Computed values

Calculations on CsOs2B2 [I4/mmm] with r2SCAN yield a crystallographic density Dx of 8.48 g/cm^3, a formation energy ΔEcp relative to the most competing phases of 240 meV atom⁻¹, an energy of cohesion of 5.83 eV per atom and an electronic density of states at the Fermi level N(EF) of 0.47 per eV per atom.
Calculations on Zn2BiLi3O6 [C2/m, no. 12] with r2SCAN yield a ΔEf of -1.64 eV per atom.
Calculations on NbTaN2Br2 [Pmm2, no. 25] with r2SCAN+rVV10 yield an optical transmission window width above the lowest-energy plasmon of 0.48 eV, an energy width of the hyperbolic regime of 2.24 eV, a C* of 31, a lightness index L* of 71, a colour coordinate a* of -8 and a CIE b* of 30.
Calculations on Cd2SbI [I-42d] with r2SCAN yield a theoretical electronic band gap of 1.10 eV.
With r2SCAN, Reuss's bound at 300 K, we obtain for half-Heusler NiYSb a bulk modulus in the Reuss approximation at T = 300 K from the r2SCAN meta-GGA of 94 GPa.
Calculations on SnBaTl2Te4 [I-42m, no. 121] with r2SCAN+rVV10 yield an atomic volume of 35.1 Å³ per atom.
Calculations on Al4Ga2O9 [C2/c, no. 15] (temperature: 300, bands: hse06, carriers: holes, doping: 19) with strained cells' levels (r2SCAN, without spin-orbit coupling) yield a hole deformation potential Ξh of 1.8 eV.
Calculations on Ti3ThNa2O9 [Pnma, no. 62] with r2SCAN yield a static dielectric constant κ of 160.7.